DFT results

## Zr(CH3O)Cl3 + CH3OH → Zr(CH3O)2Cl2 + HCl protolysis transition state in the gas phase, S = 0 pathway
ωB97X-D3(BJ) results
Zr-Cl distance (breaking bond): 2.86 Å
Zr-Cl Mayer bond order (breaking bond): 0.34
H-O distance (breaking bond): 1.47 Å
H-O Mayer bond order (breaking bond): 0.17
incipient Zr–O bond distance: 2.01 Å
Mayer bond order (MBO) of the Zr–O bond being formed: 0.72

## intermediate complex in the ligand exchange Zr(C2H5)Cl3 + Zn(C2H5)2 → Zr(C2H5)2Cl2 + Zn(C2H5)Cl in the gas phase, off-path singlet with both the original and the newly formed bonds
ωB97X-D3(BJ) results
zirconium–chlorine distance for the bond that the reaction cleaves: 2.54 Å
Mayer bond order (MBO) of the Zr–Cl bond cleaved during the reaction: 0.70
zinc–carbon distance for the bond that the reaction cleaves: 2.29 Å
Mayer bond order (MBO) of the Zn–C bond cleaved during the reaction: 0.37
zirconium–carbon distance for the bond that the reaction forms: 2.29 Å
Zr-C MBO (bond formed on reaction): 0.66